DFT results

With r2SCAN, we obtain for interstitial O at the coincidence interface of Si-terminated CoSi2(111) with β-Si3N4(0001) (interfacial solute density of one atom per 0.49 nm², 4:1 surface cells in coincidence at 0°, Si3N4 side strained by -1.2% and -1.2%) (remark: not checked against measurements; an idealized interface, with no sites tried inside the Si3N4; depends on the coverage, as the cell is narrow; the fracture surfaces are metastable; includes a transfer of charge that parted faces wouldn't have) a free-surface segregation energy from an interstitial site in bulk CoSi2 (negative if bound) (solute on the Si3N4 fracture surface) of -0.05 eV.